We ran PET-OMAD-S (machine-learned potential) on PbSnSTe (R3m, rhombohedral) (at 0.5 GPa) and found that its average volume per atom is 28.0 Å3/atom. When CsYHf2O6 (P4/mmm) is calculated with DFT-PBE, the harmonic average of the effective mass of holes over crystal directions is 1.624 mₑ. When SnGeSiN4 (P21/m, monoclinic) (-1% (001) biaxial strain) is calculated with DFT (LDA), the maximum first-shell bond length around tin is 2.029 Å and the relative change in the (001) interplanar spacing is 0.882 %. When Rb2NiTe2 (Immm, orthorhombic) (uniaxially strained by +2% along [010], zero transverse strain) is calculated with MACE-MPA-0 (machine-learned potential), the E_strained − E_unstrained is 1.388 meV per atom and the uniaxial stress (tension positive) is 0.633 GPa. We ran DFT-PBE on GaAl2PAs2 (P3m1, trigonal) (ε_biax = +2.25% in the (0001) plane, all other strains zero) (remark: doubtful) and found that its average high-frequency dielectric constant is 10.86. We ran PBE+U on SnBiVO5 (P-1) and found that its average volume per atom is 16.6 Å3/atom. When FeCoPtNi (Pmmm, orthorhombic) is calculated with optB88-vdW, the min. optical phonon freq. at Γ (imag. as negative) is 127.3 cm-1. When SrBeO2 (Cmcm, orthorhombic) is calculated with MACE-MPA-0 (machine-learned potential), the average volume per atom is 11.5 Å3/atom.